First-principles data

1. otherwise H-covered Si(110), band of the bend of OH bonded to Si (mixed with the Si-O stretch of OH bonded to Si; motion of the slab's own bonds; one mode per cell) at the reacting site after the step H2O(g) → OH* + H* (at two bonded surface atoms (bare Si and bare Si)), 1.3 nm² cell: rev-vdW-DF2 (remark: the product may have lower forms) band position (harmonic approximation) 870 cm^-1